First-principles data

gas-phase reaction Ta2Cl10 → 2 TaCl5 by ωB97M-V//PBE0-D3(BJ) (remark: not checked against measurements) -> 298 K dissociation enthalpy 64.1 kJ/mol